Simulation summary

| Crystal | Case | Method | Remark | Result |
|---|---|---|---|---|
| polar o-phase (Pca21) ZrO₂ (101) film with 3 layers of metal ions and vacuum on both sides | without surface passivation, polar axis along [001], surfaces designated by the film's polarization as cut | r²SCAN+rVV10 | not checked against measurements; the film left that phase as it relaxed, and what it became depends on the search | ⟨dM–O⟩ for μ_2-O at the negative polar surface 2.00 Å; mean QTAIM charge of O coordinated by 2 cations at the negative-polarization surface -1.24 e; ⟨dM–O⟩ for μ_3-O at the negative polar surface 2.15 Å; mean QTAIM charge of O coordinated by 3 cations at the negative-polarization surface -1.33 e |
| a free-standing (100) film of 6 cation layers cut from monoclinic (P21/c) Hf0.5Zr0.5O2 | Hf and Zr in alternate planes, with 1 × (O added as a peroxide) on each face per 27 Å² cell | r²SCAN+rVV10 | not checked against measurements | mean cation–O bond length for 2-coordinate O on the higher-vacuum-level side 1.95 Å; Bader charge averaged over O atoms bound to 2 cations on the face of higher vacuum level -1.18 e; mean cation–O bond length for 4-coordinate O on the higher-vacuum-level side 2.22 Å; Bader charge averaged over O atoms bound to 4 cations on the face of higher vacuum level -1.37 e; mean bond length of peroxide O bound to 1 cation (at the face with the higher vacuum level) 1.98 Å; mean Bader charge of peroxide O bound to 1 cation (at the face with the higher vacuum level) -0.55 e |
| freestanding (100)-oriented antipolar Pbca HfO₂ thin film with a thickness of 6 cation layers | indexing cell: 10.0 × 5.2 × 5.0 Å, in-plane lattice: relaxed, reference area: as cut, surfaces: bare | r²SCAN+rVV10 | not checked against measurements | mean cation–O bond length for 2-coordinate O at the surface 1.98 Å; average q_Bader of surface O bound to 2 cations -1.23 e; mean cation–O bond length for 4-coordinate O at the surface 2.21 Å; average q_Bader of surface O bound to 4 cations -1.37 e |